Computed values

With CCSD(T)//ωB97X-D3(BJ), we obtain for the gas-phase dissociative ionization e⁻ + NEtMe2 → CH2NMe2 + CH3⁺ + 2 e⁻ (parent molecule: ethyldimethylamine) a thermochemical threshold energy at 0 K of 13.24 eV.
Calculations on dissociative ionization of gas-phase ScFCl2 by electron impact to give ScFCl⁺ + Cl + 2e⁻ with ωB97M-V//ωB97X-D3(BJ) (remark: not checked against measurements) yield a thermochemical threshold energy at 0 K of 12.26 eV.
Calculations on the gas-phase dissociative ionization e⁻ + Al(NEt2)3 → Al(NEt2)2 + NEt2⁺ (rearranged) + 2 e⁻ with r²SCAN-D4//ωB97X-D3(BJ) (remark: not checked against measurements) yield a thermochemical threshold energy at 0 K of 8.87 eV.
Calculations on the gas-phase ion-pair formation e⁻ + Mg(thd)2 → Mg(thd)⁺ + thd⁻ + e⁻ (thd: 2,2,6,6-tetramethyl-3,5-heptanedionato) with B2GP-PLYP-D3(BJ)//ωB97X-D3(BJ) (remark: not checked against measurements) yield a thermochemical threshold energy at 0 K of 8.63 eV.
With CCSD(T)//ωB97X-D3(BJ), we obtain for the gas-phase dissociative electron attachment e⁻ + AcOEt → OAc⁻ + C2H5 (parent molecule: ethyl acetate) (remark: not checked against measurements) a thermochemical threshold energy at 0 K of 0.57 eV.
Calculations on the gas-phase reaction e + HfCl2 → HfCl + Cl⁺ + 2e with PBE0-D3(BJ)//ωB97X-D3(BJ) (remark: not checked against measurements) yield a thermochemical threshold energy at 0 K of 18.23 eV.
Calculations on the gas-phase dissociative ionization e⁻ + Ta(NEt2) → Ta + NEt2⁺ (rearranged) + 2 e⁻ with ωB97M-V//ωB97X-D3(BJ) (remark: not checked against measurements; an atom's spin-orbit lowering may be too small) yield a thermochemical threshold energy at 0 K of 8.45 eV.
Calculations on the gas-phase dissociative ionization e⁻ + ZrCl3(NHtBu) → ZrCl2(NHtBu) + Cl⁺ + 2 e⁻ with r²SCAN-D4//ωB97X-D3(BJ) (remark: not checked against measurements) yield a thermochemical threshold energy at 0 K of 18.05 eV.